Relaxed structures from a DFT study of the reaction Cl* + H* → HCl(g) (recombinative desorption) at the two atoms of one dimer (Ga-Cl and As-H) on otherwise clean GaAs(001)-c(4×4)α

They can include metastable forms and reference structures, such as a clean host or a free molecule. Learned potentials proposed many of the starting structures, and made any amorphous part.

A slab (As35ClGa27H13), relaxed in r2SCAN+rVV10 with the first 28 atoms held:
76
Lattice="11.2954 0 0 0 11.2954 0 0 0 25" pbc="T T F"
H 0.589 0.589 6
H 6.237 0.589 6
H 2.235 2.235 6
H 7.882 2.235 6
H 5.058 5.058 6
H 10.706 5.058 6
H 0.589 6.237 6
H 6.237 6.237 6
H 2.235 7.882 6
H 7.882 7.882 6
H 5.058 10.706 6
H 10.706 10.706 6
As 1.412 1.412 6.994
As 7.06 1.412 6.994
As 4.236 4.236 6.994
As 9.883 4.236 6.994
As 1.412 7.06 6.994
As 7.06 7.06 6.994
As 4.236 9.883 6.994
As 9.883 9.883 6.994
Ga 2.824 0 8.406
Ga 8.472 0 8.406
Ga 0 2.824 8.406
Ga 5.648 2.824 8.406
Ga 2.824 5.648 8.406
Ga 8.472 5.648 8.406
Ga 0 8.472 8.406
Ga 5.648 8.472 8.406
As 9.876 1.436 9.814
As 4.232 1.461 9.822
As 1.461 4.232 9.822
As 7.093 4.208 9.813
As 4.208 7.093 9.813
As 9.887 7.104 9.821
As 1.436 9.876 9.814
As 7.104 9.888 9.821
Ga 0.03 0.03 11.221
Ga 5.694 0.051 11.209
Ga 5.613 5.613 11.179
Ga 0.051 5.694 11.209
Ga 2.905 2.905 11.279
Ga 8.553 2.886 11.253
Ga 2.886 8.553 11.253
Ga 8.598 8.597 11.252
As 7.089 7.089 12.445
As 1.461 1.462 12.601
As 10.011 4.238 12.634
As 4.238 10.011 12.634
As 7.121 1.47 12.653
As 1.47 7.121 12.654
As 4.27 4.271 12.772
As 9.969 9.969 12.762
Ga 8.448 5.651 13.819
Ga 5.651 8.448 13.819
Ga 2.842 0.15 14.124
Ga 8.686 0.292 14.139
Ga 0.149 2.842 14.124
Ga 0.292 8.686 14.14
Ga 5.651 2.739 14.154
Ga 2.739 5.651 14.154
As 9.935 7.045 15.219
As 7.046 9.935 15.218
As 7.133 4.333 15.432
As 4.333 7.134 15.433
As 10.182 1.394 15.712
As 4.225 1.461 15.679
As 1.46 4.224 15.68
As 1.395 10.182 15.712
Ga 9.297 3.556 16.161
Ga 3.559 9.299 16.162
As 8.037 8.037 16.447
Ga 6.209 6.209 16.666
As 10.88 5.381 16.814
As 5.383 10.883 16.814
H 8.601 8.602 17.73
Cl 5.996 5.994 18.806
